orthorhombic MoW5 (Cmmm, no. 65) by r2SCAN+SOC => mean density of states in a window of roughly ±0.4 eV centred on EF 0.431 states/eV per atom
tetragonal BeK2GeTe4 (I-4, no. 82) by LDA => electron band mass 2.98 mₑ
Zr2MgIn (I4/mmm) by PBEsol (remark: without LO-TO splitting) => top zone-centre optical mode 280 cm⁻¹
Nb2WMo (P4/mmm) by MACE-MPA-0 (machine-learned potential) => bulk modulus B 264 GPa
YAgSSe (Cmm2) by rMS-RPBEl => E_f -1.26 eV per atom
CsYSeTe (R3m) by PET-OMat-S (machine-learned potential) => wavenumber of the lowest-lying optical phonon at the Brillouin zone centre (negative if imaginary) 50.77 cm⁻¹
Zr3Ti3Sn2Si (P-62m) by mBEEF => mean density of states in a window of roughly ±0.2 eV centred on EF 0.526 states/eV per atom
RbLiGeF6 (P312) by PET-MAD-S 1.6 (machine-learned potential) => bulk modulus B 31 GPa
Hg2ZnSe2Te (I-4m2) by LMBJ => electron band mass 0.07 mₑ
tetragonal Al2InAu3 (P4/mmm, no. 123) by r2SCAN => (ρλ)_c 10.19 10⁻¹⁶ Ω m²
orthorhombic HgPbTe2 (Pmn2_1, no. 31), at 1 GPa by OFR2 => mean atomic volume 30.8 Å³ per atom
orthorhombic SnCa2O4 (Pbam, no. 55) by PBEsol => wavenumber of the lowest-lying optical phonon at the Brillouin zone centre (negative if imaginary) 103.9 cm⁻¹, mean high-frequency relative permittivity 4.012, directionally averaged long-wavelength refractive index 2.003